We ran DFT (r2SCAN) on a neutral V_{Te} center in W2SSe2Te in P3m1 (24-atom cell, chemical potentials of the pure elements) (remark: doubtful: it includes the strain energy of another functional's geometry) and found that its E_f is 1.62 eV.